When the second transition state in the aqueous cleavage of the Si-Si bond of Si(SiH3)(OH)2-SiH3 (a cluster model of silicon) by F⁻ (3 further explicit waters, etchant at 1 mol/L, associative path; at this point: Si-Si breaks) is calculated with ωB97M-V/SMD//B3LYP-D4, the Si-Si Wiberg bond order (bond to the leaving group) is 0.25, the intrinsic atomic orbital charge on the central Si is 1.49 e and the intrinsic atomic orbital charge on the leaving Si is -0.24 e.